Q: What does PBEsol give for ordered Si2.5Ge0.5C2 (space group Cm) (remark: doubtful: it relaxed to a cell whose proportions differ from the given one's by over 8%)?
A: The density of states within about 0.4 eV of the Fermi energy is 0.094 states/eV per atom.

Q: What does PBE give for InGa2SbAs2 (space group P3m1) (remark: doubtful)?
A: The density of states within about 0.4 eV of the Fermi energy is 0.040 states/eV per atom.

Task: estimate the PBEsol result for substitutional Pb on the Zr site (next to 2 C and 4 N) in Zr4CN3 (space group Pm-3m) (6.25% Pb).
Answer: density of states within about 0.4 eV of the Fermi energy 0.308 states/eV per atom

Q: What does PBE give for substitutional Zn on the Cu site in InCu3O2 (space group R-3m) (1 in 12)?
A: The density of states within about 0.4 eV of the Fermi energy is 0.163 states/eV per atom.

Q: What does LDA give for Pb substituting for Ag in hexagonal Ag2O (space group P-3m1) (1 in 18)?
A: The density of states within about 0.4 eV of the Fermi energy is 0.484 states/eV per atom.

Q: What does SCAN give for substitutional Ga on the Al site (14-fold site) in PtNi2Al3 (space group Cmmm) (16.7% Ga)?
A: The density of states within about 0.4 eV of the Fermi energy is 0.371 states/eV per atom.

Q: What does PBE give for neutral antisite Ni on the Si sublattice in TiNiSi2 (space group P4/mmm) (32-atom cell)?
A: The density of states within about 0.4 eV of the Fermi energy is 0.548 states/eV per atom.

Q: What does PBEsol give for HfTaNbC3 (space group P3m1)?
A: The density of states within about 0.4 eV of the Fermi energy is 0.293 states/eV per atom.

Q: What does PBE+D4 give for substitutional Si on the Ga site in NaLiGaH2 (space group I4mm) (1 in 5)?
A: The density of states within about 0.4 eV of the Fermi energy is 0.113 states/eV per atom.

Task: estimate the PBE result for CsCu4As3 (space group P4/mmm).
Answer: density of states within about 0.4 eV of the Fermi energy 0.510 states/eV per atom

Q: What does optB88-vdW give for substitutional Sc on the Zr site (next to 6 N) in Zr3CN2 (space group P-3m1) (1 in 12)?
A: The density of states within about 0.4 eV of the Fermi energy is 0.262 states/eV per atom.

Task: estimate the PBEsol result for substitutional Cu on the Ni site (site 1 of 2) in Ni3RuPt2 (space group C2/m) (16.7% Cu).
Answer: density of states within about 0.4 eV of the Fermi energy 1.464 states/eV per atom, spin polarisation of the electronic states near the Fermi level -7.01 %, total spin moment m_s of the cell 1.291 μ_B and largest local magnetic moment (spin contribution) 0.319 μ_B